Compound	Space group	System	Method	Remark	Result	observed
Sc10O6Se9	P-1, no. 2	temperature: 300	r2SCAN+rVV10	-	lattice thermal conductivity along c at 300 K by the Boltzmann equation in r2SCAN 2.62 W/(m K)	-
CaSnC2O6	P1, no. 1	-	HSE06 hybrid DFT	-	volume 13.0 Å³/atom	-
NaNbSiO5	P21/c	gap: HSE06, wavelength: 193, period: 100, width: 30, height: 180	Meep, on r2SCAN with the gap of HSE06	-	wire-grid extinction ratio at 193 nm 51.0 dB; wire-grid transmittance at 193 nm 21 %	-
Hg5Zn7S12	I-4	-	r2SCANh	-	electronic permittivity 6.22; lowest optical vibration at Γ 29 cm⁻¹; highest vibration at Γ, with the longitudinal shift 337 cm⁻¹	-
TaC	P63/mmc	-	r2SCAN+rVV10	-	net moment 0.00 μB/atom	-
AlSi2ON3	P63/m	-	r2SCAN meta-GGA	-	density 3.13 g/cm³; energy above competing phases 32 meV/atom; cohesive energy 6.07 eV/atom	density = 3.123 g/cm³ (β, calculated from lattice parameters)
LiPbAt3	P3m1	(10-10) surface	r2SCAN+rVV10	perhaps lowered by a distortion	surface energy 0.25 J/m2	-
Cu3O4	P21/c	-	r2SCAN+U	-	volume 10.9 Å³/atom	-
tantalum tungsten palladium selenide Ta4WPd3Se	P4/nmm, no. 129	-	a calculation of the electrons' pair interaction (RPA screening on LDA's bands)	-	screened Coulomb repulsion μ 0.20	-
AcLaO2Te	P3m1, no. 156	-	DD-r2SCANH with spin-orbit coupling	-	theoretical band gap 2.17 eV	-
NbSnBaRbO6	F-43m, no. 216	-	r2SCAN meta-GGA	-	shear modulus 108 GPa; Young's modulus 267 GPa	-
SrCs2GeO4	I-4, no. 82	-	r2SCAN meta-GGA	-	theoretical least direct gap 3.90 eV	-